Simulation summary

According to HISS, the $\mathrm{Te_{O}}$ defect in β-Ga$_2$O$_3$ (on the O site with 3 Ga neighbours at a mean 1.91 Å, net spin 1 μB at charge +5 and 0 μB at charge +4) (remark: it has rearranged away from the named sites; one charge is never the lowest (negative U); the same atoms are lower as another defect; an unsure charge correction) has a configuration coordinate displacement ΔQ for the +5/+4 transition of 5.94 amu^½ Å and a ΔR$_{max}$ between charge states +5 and +4 of 0.50 angstrom.
According to r2SCAN-D4/SMD//B3LYP-D4, the hydrolytic cleavage of the Si-C bond in aqueous SiF$_3$-CH$_3$ (a cluster representing a low-k OSG dielectric) (no further explicit waters, etchant at 1 mol/L, direct path with no adduct) (remark: this method missed its lab check) has a Gibbs free energy of activation ΔG‡ at 25 °C for the greatest climb from the reactants or any previously reached minimum of 179.0 kJ mol⁻¹ and a common logarithm of the transition-state theory (TST) rate per bond per second in pure water at 25 °C of -18.6.
According to rev-vdW-DF2, IrF$_3$ in #167 has a maximum phonon frequency without LO-TO splitting of 550 cm-1, a phonon zero-point energy of 0.058 eV per atom and a vibrational entropy S$_{vib}$(298 K), per mol f.u. of 88.7 J/(mol K).
According to PBEsol, wurtzite AlN with Mg on 16.7% of the cation sites and Ta on 8.33% of the cation sites (stress-free, one quasi-random Al36Mg8Ta4N48 cell) (remark: the same calculation in r2SCAN+rVV10 missed its lab check) has an electromechanical coupling coefficient k_t² of 12.3 %.
At the transition-state theory on rev-vdW-DF2//r2SCAN+rVV10 level, the reaction C2H5O* + H* → EtOH at a full inhibitor layer of ethanol (bound by EtOH + OH* → C2H5O* + H2O; 3.4 per nm²) on a-SiO$_2$ with a surface OH coverage of 4.1 per nm² (1.45 nm² cell) (remark: r2SCAN+rVV10 missed its lab check on layers' densities and losses; a lower path may exist; one patch of a glass that a learned potential made; the products lie above the transition state; the slab has a lower form) shows an Arrhenius activation energy E$_a$,f of the forward step, T = 250 °C of 1.45 eV and a log10 k$_{fwd}$ (k$_{fwd}$ in s⁻¹) at 250 °C of -1.3.
At the r2SCAN+rVV10 with HSE06 band edges level, Ir on In's site in zinc-blende InAs in F-43m (with the pure elements as reservoirs) (remark: not checked against measurements) shows a defect formation energy E^f for a mid-gap Fermi level of 2.14 eV and an equilibrium charge state for a mid-gap Fermi level of 1 e.
At the r2SCAN+rVV10 level, pyrrole adsorbed on β-Si3N4(0001) with 6.0 F and 6.0 NH per nm² (coverage 0.67 per nm², intact) shows a d$_{min}$(H_ads···H_surf), nonbonded of 2.10 angstrom.
According to ωB97X-D3(BJ), gaseous IrCl(NH2)⁻ (triplet, anion of: amidochloroiridium) has an E$_{ZPE}$ of 0.676 eV, a lowest harmonic vibrational frequency of 110 cm-1 and a highest harmonic frequency ω$_{max}$ of 3635 cm-1.
At the RPBE//rev-vdW-DF2 level, the CH$_3$CH$_2$OH + Cl → CH$_3$CH$_2$O + HCl reaction with all species adsorbed on Ir(111) (remark: the top lies below the separated reactants or products) shows an energy barrier measured from the isolated adsorbed reactants of 1.10 eV.
At the r²SCAN level, ZnO (P63mc) with Nb on 6.25% of the Zn sites (2.6×10²¹ cm⁻³) (periodic array of neutral dopants, at the undoped r2SCAN lattice, no spin-orbit coupling) (remark: not checked against measurements) shows a mean energy of the lowest majority-spin Nb d level in the conduction band (above the valence band edge) of 2.54 eV, a bottom of the lowest majority-spin Nb d level in the conduction band (above the valence band edge) of 2.42 eV, a top of the lowest majority-spin Nb d level in the conduction band (above the valence band edge) of 2.65 eV, a degree of filling of the lowest majority-spin niobium d impurity level in the conduction band of 100 % and a share on Nb of the lowest majority-spin Nb d level in the conduction band of 77 %.
According to r2SCAN-D4//ωB97X-D3(BJ), the gas-phase dissociative ionization e⁻ + RhOBr2 → RhOBr⁺ + Br + 2 e⁻ (remark: not checked against measurements; a ground state's spin is unsure) has a 0 K thermochemical threshold energy of 12.23 eV.
At the r2SCAN+rVV10 on rescaled PBEsol geometries level, the densely packed steps that alternate between A and B on the (0001) facet of Ru in #194 (unreconstructed, one layer high) (remark: not checked against measurements; not converged with the slab's thickness or the k-mesh; not resolved from the numerical error) shows a prefactor A of the repulsive energy per unit length A/w² between steps a distance w apart of 207 meV Å.